formula & space group & functional & V/N [Å3/atom] \\
\hline
RuCu & Pmma & r2SCAN+rVV10 & 12.6 \\
MgLa2Y & P4mm & MACE-MPA-0 (machine-learned potential) & 32.6 \\
Y2Co2Te & P-6m2 & PBEsol & 21.0 \\
Pb2SSe & R-3m & PET-OMat-S (machine-learned potential) & 28.5 \\